DFT results

At the r²SCAN level, CoSc in Pm-3m shows a G-modulus of 66 GPa and a Young's modulus E of 163 GPa.

At the r²SCAN+rVV10 level, thallium indium disulfide-III shows a G-modulus of 27 GPa and a Young's modulus E of 70 GPa.

At the r²SCAN+U level, MnBO3 in C2/c shows a G-modulus of 67 GPa and a Young's modulus E of 177 GPa.

According to r²SCAN+rVV10, TaCsO2F2 in P-62m has a G-modulus of 30 GPa and a Young's modulus E of 75 GPa.

At the PBE level, Pt3Ho in Pm-3m shows a G-modulus of 74.7 GPa and a Young's modulus E of 196 GPa.

According to r²SCAN, BaSrC2O6 in Pmn21 has a G-modulus of 27 GPa and a Young's modulus E of 71 GPa.

According to r²SCAN, IrLaAsO in P4/nmm has a G-modulus of 59 GPa and a Young's modulus E of 152 GPa.

According to r²SCAN, Ca2Rh5B4 in Fmmm has a G-modulus of 89 GPa and a Young's modulus E of 227 GPa.

At the r²SCAN level, Co4LuB4 in P42/nmc shows a G-modulus of 110.4 GPa and a Young's modulus E of 287 GPa.

At the PBE level, Mg7Nd in P4/mmm shows a G-modulus of 23 GPa and a Young's modulus E of 57 GPa.

According to r²SCAN+rVV10, lithium metaborate in P2/c has a G-modulus of 35.4 GPa and a Young's modulus E of 87.7 GPa.

According to r²SCAN+U, FeAl3O6 in R3 has a G-modulus of 139 GPa and a Young's modulus E of 351 GPa.

At the PBE level, TlMgY in P-62m shows a G-modulus of 39 GPa and a Young's modulus E of 94 GPa.

According to r²SCAN, PdZrSi in Pnma has a G-modulus of 98 GPa and a Young's modulus E of 246 GPa.

According to r²SCAN, RbCu2I3 in Cmcm has a G-modulus of 7 GPa and a Young's modulus E of 18 GPa.

According to r²SCAN+rVV10, half-Heusler BiPdLa has a G-modulus of 36 GPa and a Young's modulus E of 95 GPa. Measurements on BiPdLa (F-43m) find a Young's modulus of 83 GPa (half-Heusler, polycrystal, spark plasma sintered, PEM).